First-principles data

When the reaction CoCl2* → CoCl* + Cl* on Co/Si-terminated CoSi2(110) is calculated with rev-vdW-DF2 (remark: it probably has a faster way to split), the cobalt-chlorine distance in the activated complex (bond being broken) is 2.44 Å, the modulus of the imaginary harmonic frequency of the transition structure on a rigid slab is 25 cm-1, the q_ads(TS), net Bader charge is -0.81 e and the ZPE difference between transition state and initial state is -0.04 eV. When the band of the symmetric N-H stretch of NH2 bonded to Si (4 modes per cell) at the reacting site before the step N-H* + MoO2Cl2 → N-MoO2Cl* + HCl on Si(100)-(2×1) with coadsorbed NH₂ and H (one pair per dimer, all NH₂ along one edge of the dimer row) (1.2 nm² per periodic cell) is calculated with PBEsol, the intensity-weighted ⟨ν̃_harm⟩ is 3390 cm-1. We ran r2SCAN on an O atom (bonded to 1 In and 2 Ga at 1.87 to 2.20 Å) in amorphous In-Ga-Zn oxide (In:Ga:Zn = 1:3:2) (defect-free, quenched sample 1) (remark: such values missed their lab check; a learned potential made the glass) and found that its oxygen-17 quadrupolar coupling C_Q is 4.89 MHz and its electric-field-gradient (EFG) asymmetry η is 0.50. We ran a collision-limit estimate on ωB97M(2)//PBE0-D3(BJ) on the gas-phase reaction [LiF]2 → 2 LiF (remark: not checked against measurements) and found that its upper-limit estimate of log10(k_∞ / s⁻¹) at T = 200 °C is -10.6, its upper-limit estimate of log10(k_∞ / s⁻¹) at T = 300 °C is -5.9 and its upper-limit estimate of log10(k_∞ / s⁻¹) at T = 400 °C is -2.6. We ran rev-vdW-DF2 on the reaction 3 MoO2I2(g) + 4 CO(g) → Mo(s) + 2 MoOI3(g) + 4 CO2(g) (remark: this method missed its lab check, putting depositions too far uphill) and found that its electronic reaction energy ΔE_r is -2.83 eV, its reaction free energy at 200 °C with each gas at 1 bar is -1.63 eV, its reaction free energy at 300 °C with each gas at 1 bar is -1.44 eV and its reaction free energy at 400 °C with each gas at 1 bar is -1.26 eV. We ran r2SCAN+rVV10 on cubic rocksalt (B1) Al₀.₈₃Sc₀.₁₇N with 2.08% lutetium substitution on the cation sublattice (zero external stress, random alloy modelled by one Al₃₉Sc₈LuN₄₈ SQS) and found that its effective coordination number (ECN) of Al is 5.9, its average first-shell bond length of Al is 2.050 Å, its effective coordination number (ECN) of Sc is 5.9, its average first-shell bond length of Sc is 2.142 Å, its effective coordination number (ECN) of Lu is 5.9 and its average first-shell bond length of Lu is 2.172 Å. We ran r2SCAN on an O atom (bonded to 3 In and 1 Zn; 3.32 Å from the defect) at interstitial H (charge -1; as H on metal; nearest metals In at 1.9 Å, Zn at 1.9 Å, Zn at 2.4 Å, In at 2.5 Å and Ga at 3.2 Å) in amorphous In-Ga-Zn oxide (In:Ga:Zn = 5:1:6) (remark: such values missed their lab check; a learned potential made the glass; usually not the lowest form at this charge) and found that its oxygen-17 quadrupolar coupling C_Q is 1.69 MHz and its electric-field-gradient (EFG) asymmetry η is 0.38. We ran r2SCAN+rVV10 on OH at the Se site of a free-standing CdI2-type (1T) PtSe₂ monolayer (remark: a lower bound, as the guest's own compounds aren't counted; not checked against measurements) and found that its E_form (neutral), Pt-rich, O from O₂(g) and H from H₂(g) is -1.02 eV and its E_form (neutral), Se-rich, O from O₂(g) and H from H₂(g) is -0.49 eV. We ran r2SCAN on an In atom (neighbours O at 2.05, 2.15, 2.15, 2.18 and 2.25 Å; nearest metal Zn at 3.00 Å; 5.08 Å from the defect) at an O vacancy (charge +1; the missing O was bonded to 1 In, 1 Ga and 2 Zn; nearest metals Ga at 1.9 Å, Zn at 2.2 Å, Zn at 2.2 Å, In at 2.9 Å and Ga at 3.2 Å) in In-Ga-Zn oxide (amorphous, 4:2:3 metal atomic ratio) (remark: not checked against measurements; a learned potential made the glass; this method's Ga and In couplings were 30 to 70% too small in two measured radicals; the isotropic part lacks core polarization; this form is never the stable one in HSE06) and found that its isotropic part of the ¹¹⁵In hyperfine tensor is 60.2 MHz, its ¹¹⁵In A-tensor principal value (smallest by absolute value) is 58.8 MHz, its second-strongest principal hyperfine coupling to the indium-115 nucleus is 59.1 MHz and its principal ¹¹⁵In hyperfine coupling constant of greatest magnitude is 62.7 MHz. When HfCl4 adsorbed on bare α-quartz SiO2(0001), closed by siloxane bridges (coverage 0.70 per nm², intact) is calculated with RPBE-D3//r2SCAN+rVV10 (remark: not checked against measurements), the energy of adsorption, negative when adsorption is favorable is -0.42 eV. We ran PBE0-D3(BJ) on gaseous GaF3(NH3) and found that its interatomic distance between the central gallium atom and the fluorine atom of the ligand is 1.748 Å, its interatomic distance between the central gallium atom and the nitrogen atom of the ligand is 2.042 Å, its partial charge on the central Ga from IAO population analysis is 1.48 e and its Q_Bader of the central Ga is 2.06 e. When the reaction O-H* + MoO2Cl2 → O-MoO2Cl* + HCl at a full inhibitor layer of isopropanol (bound by iPrOH + OH* → C3H7O* + H2O; 3.6 per nm²) on amorphous Al₂O₃ surface bearing 7.2 OH groups per nm² (A = 1.11 nm², P = 10 Pa) is calculated with transition-state theory on optB88-vdW//r2SCAN+rVV10 (remark: not checked against measurements; one patch of a glass that a learned potential made; the slab has a lower form; with estimated vibrations), the log10 of the net rate per site in s⁻¹ at 250 °C, ignoring competing reactions is -1.1, the log10 of the net rate per site in s⁻¹ at 400 °C, ignoring competing reactions is -1.2 and the log10 of the net rate per site in s⁻¹ at 550 °C, ignoring competing reactions is -1.2. When the reaction Rh(cod)(Cp)* → Rh(cyclo[CH2CH2CHCHCH2CHCHCH])(Cp)* + H* on Rh(111) precovered with 3.8 NH per nm² (1.57 nm² cell, cod: 1,5-cyclooctadiene) is calculated with harmonic transition-state theory on r2SCAN+rVV10//rev-vdW-DF2 (remark: the same calculation in rev-vdW-DF2 missed its lab check on clean surfaces' barriers; any barrier to entering the layer is left out; the slab's lower magnetic state isn't used; may be too fast, as any rise to the separated fragments isn't counted), the common logarithm of the reaction probability per surface collision from the gas phase at 300 °C, layer blocking not included is 0.0. When scission of SiCl₂CH₂CHCH₂* into SiClCH₂CHCH₂* and Cl* on the (011) face of IrSi terminated by Si (axes b < a < c) is calculated with optB88-vdW//rev-vdW-DF2 (remark: the same calculation in rev-vdW-DF2 missed its lab check; no saddle was found on the path), the ΔE_max of the proposed path vs. adsorbed reactant is 0.11 eV. We ran ωB97M-V with measured sublimation enthalpies on the reaction Ru(cymene)(chd)(g) + 2 CH3CH2OH(g) → Ru(s) + C6H6(g) + 2 CH3CHO(g) + 5 C2H4(g) (chd: 1,3-cyclohexadiene, cymene: p-cymene) (remark: this method missed its lab check) and found that its ΔH(298 K) of reaction is 3.27 eV. When ZrO₂:(Mg,Nb) in the polar Pca2₁ phase, on 3.12% and 6.25% of cation sites respectively (fully relaxed (zero stress), one Zr₂₉Nb₂MgO₆₄ SQS realization, single ferroelectric domain, Voigt axes 1 ∥ long lattice vector and 3 ∥ P counted from fluorite) is calculated with PBEsol (remark: not checked against measurements), the piezoelectric tensor component d33 is -2.5 pm/V, the piezoelectric tensor component d31 is -3.3 pm/V, the piezoelectric tensor component d32 is -3.1 pm/V, the piezoelectric tensor component d15 is -3.6 pm/V, the piezoelectric tensor component d24 is 10.3 pm/V and the d33,f piezo coefficient of a clamped thin film (c-axis direction) is -4.46 pm/V. We ran r2SCAN on r2SCAN+rVV10 geometries on a vacuum-separated Hf₀.₅Zr₀.₅O₂ (100) slab containing 6 cation planes and constructed from the non-centrosymmetric orthorhombic structure (space group Pca2_1) (spontaneous polarization along c, Hf/Zr/Hf/Zr plane sequence, top and bottom surfaces each with 3 H₂O added per 26 Å²) (remark: not checked against measurements) and found that its energy measured from the monoclinic (P21/c) bulk and a reservoir of free H₂O at 0 K is -79.8 meV per cation and its E(parent bulk) − E(monoclinic P21/c bulk) is 54.6 meV per cation. We ran r2SCAN with a full core hole on an O atom (neighbours Zn at 1.90 Å (which has 4 O), In at 2.23 Å (6 O), In at 2.31 Å (5 O), In at 2.32 Å (6 O)) in amorphous In-Zn oxide (In:Zn = 1:1) (defect-free, quenched sample 4, 1 eV broadening, energy scale calibrated to ZnO's measured peak) (remark: not checked against measurements; a learned potential made the glass) and found that its peak absorption cross section at the oxygen K edge (1st peak out of 3) is 0.95 Mb, its σ_peak (O K-edge, 2nd of 3 peaks) is 0.66 Mb and its absolute height of the 3rd of 3 oxygen K-edge absorption peaks is 0.38 Mb. When an O atom (bonded to 1 In and 2 Ga at 1.83 to 2.24 Å) in In-Ga-Zn oxide (amorphous, 3:2:1 metal atomic ratio) (undefected host, quenched structure no. 1) is calculated with r2SCAN with semicore states (remark: such values missed their lab check; a learned potential made the glass), the oxygen-17 quadrupolar coupling C_Q is 4.17 MHz. We ran ωB97M-V//ωB97X-D3(BJ) on gaseous C2F5Cl (name: chloropentafluoroethane) and found that its E(cation, optimized) − E(cation, neutral geometry) is -0.97 eV. When a C atom (bonded to 3 H and C; one of 2 alike) of intact adsorbed acetylacetone (enol) on clean NiSi(010) (Pnma setting, b the shortest axis) (surface concentration Γ = 0.89 nm⁻²) is calculated with RPBE ΔSCF on r2SCAN+rVV10 geometries (remark: its lab check passed, but had no case like this; the thin slab distorts; the surface is metastable, as it has a lower form), the C 1s XPS peak position on a Fermi-referenced binding-energy scale calibrated with one measured line is 285.14 eV. When an O atom (bonded to 3 Ga; 3.11 Å from the defect) at interstitial H (charge -1; as a hydroxyl; nearest metals Ga at 2.5 Å, Ga at 2.5 Å, Zn at 2.9 Å, Ga at 3.0 Å and Ga at 3.2 Å) in Ga-Zn-O in the amorphous phase (Ga:Zn at. ratio 2:1) is calculated with LAK on r2SCAN geometries (remark: such values missed their lab check; a learned potential made the glass; metals trap two of the electrons, and in HSE06 such forms are almost never as stable as charge +1; includes a lasting rearrangement of the glass; the sign means little, as η is near 1), the oxygen-17 quadrupolar coupling C_Q is -5.62 MHz. When HfCp(NMe2)3 adsorbed on β-Si3N4(0001) with 6.0 F and 6.0 NH per nm² (not dissociated, surface concentration 0.67E14 cm-2) is calculated with rev-vdW-DF2//r2SCAN+rVV10 (remark: not checked against measurements), the energy of adsorption, negative when adsorption is favorable is -0.56 eV. When the second intermediate along the reaction coordinate for Ge–Si cleavage by OH⁻ in water (SiGe modeled as a GeH₂(OH)-SiH₃ cluster) (3 further explicit waters, etchant at 1 mol/L, associative path; at this point: with the bond broken and a new group on the center) is calculated with B3LYP-D4/C-PCM, the internuclear distance of the scissile Ge–Si bond to the leaving group is 4.440 Å. When a Zn atom (neighbours O at 1.90, 1.91, 1.99 and 2.06 Å; nearest metal Zn at 2.87 Å; 4.37 Å from the defect) at an O vacancy (charge +1; the missing O was bonded to 1 In and 2 Zn; nearest metals Zn at 1.9 Å, In at 2.0 Å, Zn at 2.9 Å, Zn at 3.3 Å and Zn at 3.4 Å) in In-Zn-O in the amorphous phase (In:Zn at. ratio 1:2) is calculated with LAK on r2SCAN geometries (remark: not checked against measurements; a learned potential made the glass; it may ionize in a larger cell; the isotropic part lacks core polarization; this form is never the stable one in HSE06), the ⁶⁷Zn Fermi contact coupling constant is 12.2 MHz, the zinc-67 principal hyperfine parameter A of smallest magnitude is 11.0 MHz, the ⁶⁷Zn hyperfine tensor eigenvalue of second-largest magnitude is 11.4 MHz and the largest-magnitude principal value of the ⁶⁷Zn hyperfine tensor is 14.3 MHz. We ran rev-vdW-DF2 on CoCp2 adsorbed on TiN(111), with a full layer of O in the places of the next N, and H on one O in three (not dissociated, surface concentration 1.08E14 cm-2) (remark: not checked against measurements; an idealized termination) and found that its energy of adsorption, negative when adsorption is favorable is -0.88 eV. We ran r2SCAN + transition-state theory on oxygen vacancy in amorphous In–Ga–Zn–O (In:Ga:Zn = 1:3:6) (number of atoms: 154, sample index: 1) (remark: a learned potential made the glass; not checked against measurements) and found that its common logarithm of the defect's effective diffusion coefficient in cm² s⁻¹, 100 °C, E_F = E_C, trapping at charge 0 included is -20.7, its common logarithm of the defect's effective diffusion coefficient in cm² s⁻¹, 200 °C, E_F = E_C, trapping at charge 0 included is -16.4, its common logarithm of the defect's effective diffusion coefficient in cm² s⁻¹, 300 °C, E_F = E_C, trapping at charge 0 included is -13.7 and its common logarithm of the defect's effective diffusion coefficient in cm² s⁻¹, 400 °C, E_F = E_C, trapping at charge 0 included is -11.8. When the gas-phase dissociative ionization e⁻ + SiMe3(tBu) → SiMe2(tBu) + CH3⁺ + 2 e⁻ is calculated with ωB97M-V//ωB97X-D3(BJ) (remark: not checked against measurements), the minimum energy thermochemically required for the reaction at 0 K is 13.77 eV. We ran RPBE on rescaled r2SCAN geometries on a free-standing 1.73 nm thick (111) film of NiAl (space group Pm-3m) (21 atomic layers, both faces Al-terminated) and found that its N(E_F) is 0.531 states/(eV atom). We ran HSE06 on r2SCAN+rVV10 geometries on a vacuum-separated ZrO₂ (011) slab containing 8 cation planes and constructed from the non-centrosymmetric orthorhombic structure (space group Pca2_1) (polarization axis c, -3% applied biaxial strain, 1 OH⁻ bound to the positively poled surface and as many H⁺ to the negatively poled one per 36 Å² cell) (remark: not checked against measurements; it may have no barrier to the lower form; rough, as the bare film leaves this phase; only metastable) and found that its E(products) − E(reactants) per pair of charges put on the faces when the bare slab takes up H₂O is -0.331 eV. When the reaction Rh(C2H4)2Cp(g) + AlI3(g) + 1/2 H2(g) → RhAl(s) + CpH(g) + 2 C2H4(g) + 3/2 I2(g) is calculated with RPBE//rev-vdW-DF2 (remark: this method missed its lab check, putting depositions too far uphill), the electronic reaction energy ΔE_r is 0.66 eV, the reaction free energy at 200 °C with each gas at 1 bar is -0.75 eV, the reaction free energy at 300 °C with each gas at 1 bar is -1.04 eV and the reaction free energy at 400 °C with each gas at 1 bar is -1.31 eV. We ran harmonic transition-state theory on r2SCAN+rVV10//rev-vdW-DF2 on the reaction IrCp(CO)2* → Ir(cyclo[CCHCHCHCH])(CO)2* + H* on Al/Ir-terminated IrAl(110) (remark: the same calculation in rev-vdW-DF2 missed its lab check on barriers) and found that its 200 °C forward rate constant, log10(k/s⁻¹) is 7.3, its 300 °C forward rate constant, log10(k/s⁻¹) is 8.2, its 400 °C forward rate constant, log10(k/s⁻¹) is 8.9, its log10(k_rev/s⁻¹) at 300 °C, per site at unit coverages is 3.9 and its base-10 logarithm of the reactive sticking coefficient at 300 °C is 0.0.